First-principles data

hexagonal ZrCu (P-6m2, No. 187) | LDA | near-Fermi-level density of states (DOS, window half-width ≈ 0.2 eV) 0.943 states/eV per atom | Fermi-surface average of vF 3.694 10⁵ m/s